Calculated properties

| formula | symmetry | system | theory | atomic volume [Å³ per atom] |
|---|---|---|---|---|
| AgCdGaSe₃ | Cm | - | r2SCAN | 26.2 |
| La₂PdCuGe₂ | P6̄m2 | - | SevenNet-0 (machine-learned potential) | 22.7 |
| Cd2SnSe2S2 | Fmm2 | - | r2SCAN | 28.4 |
| Li2LaAlO4 | I-42m | +2.4% biaxial strain in the (110) plane | r2SCAN+D3(BJ) | 11.4 |